Calculated properties

A15 V3Pb by PET-OMat-S (machine-learned potential) => minimum optical phonon frequency ω_min at the Γ point (imaginary modes negative) 65.95 cm-1
VNbMo4 intermetallic [P-3m1, No. 164] by DFT-PBEsol => minimum optical phonon frequency ω_min at the Γ point (imaginary modes negative) 188.0 cm-1
L12 MnNi3, -2% [110] uniaxial strain by DFT-HSE06 => minimum optical phonon frequency ω_min at the Γ point (imaginary modes negative) 204.9 cm-1
MgYScNi2 intermetallic [I-4m2, No. 119], at the lattice parameters of MgYScPt2 by SevenNet-0 (machine-learned potential) => minimum optical phonon frequency ω_min at the Γ point (imaginary modes negative) 23.40 cm-1
Y2C electride [R-3m, No. 166], +1.6% (0001) biaxial strain, out-of-plane dimension fixed by DFT-r2SCAN => minimum optical phonon frequency ω_min at the Γ point (imaginary modes negative) 124.8 cm-1
In2Al2As3P [Pmm2, No. 25] by DFT-PBEsol => minimum optical phonon frequency ω_min at the Γ point (imaginary modes negative) 51.03 cm-1, lattice thermal conductivity (κxx + κyy + κzz)/3 at 300 K 17.99 W/mK, isotopically pure lattice thermal conductivity κ_pure at 300 K, averaged over x, y and z 18.02 W/mK
AgBSe2 [Cc], at 2 GPa by DFT-HSE06 => minimum optical phonon frequency ω_min at the Γ point (imaginary modes negative) 30.55 cm-1
1T-HfSe2 by r2SCAN+D3(BJ) => minimum optical phonon frequency ω_min at the Γ point (imaginary modes negative) 105.6 cm-1, lattice thermal conductivity (κxx + κyy + κzz)/3 at 300 K 8.585 W/mK, κL perpendicular to c at 300 K 11.96 W/mK, isotopically pure lattice thermal conductivity κ_pure at 300 K, averaged over x, y and z 8.678 W/mK
Sr2Ru4Si3Ge [Amm2], at 7.5 GPa by DFT-r2SCAN => minimum optical phonon frequency ω_min at the Γ point (imaginary modes negative) 128.8 cm-1
ReMoB2 [Amm2], on the lattice of ReCrB2 by DFT-HSE06 => minimum optical phonon frequency ω_min at the Γ point (imaginary modes negative) 197.3 cm-1
strontium cadmium mercury arsenide Sr4CdHgAs4 [Cm, No. 8], +1% (001) biaxial strain, out-of-plane dimension fixed by DFT-HSE06 => minimum optical phonon frequency ω_min at the Γ point (imaginary modes negative) 45.92 cm-1
scandium zirconium nitride Sc2ZrN3 [Immm, No. 71], -0.5% [010] uniaxial strain by HSE12s => minimum optical phonon frequency ω_min at the Γ point (imaginary modes negative) 222.2 cm-1
Heusler TiCu2Al, ε_biax = +0.8% in the (001) plane by EAM (force field) => minimum optical phonon frequency ω_min at the Γ point (imaginary modes negative) 153.5 cm-1
Au5Ni intermetallic [P4/mmm, No. 123] by MACE-MPA-0 (machine-learned potential) => minimum optical phonon frequency ω_min at the Γ point (imaginary modes negative) 38.03 cm-1
Ti5Ru intermetallic [Cmmm, No. 65] by DFT-r2SCAN => minimum optical phonon frequency ω_min at the Γ point (imaginary modes negative) 120.7 cm-1
Ba2AuIn3 intermetallic [Cm, No. 8], ε_biax = +1.5% in the (001) plane by DFT-PBEsol => minimum optical phonon frequency ω_min at the Γ point (imaginary modes negative) 42.70 cm-1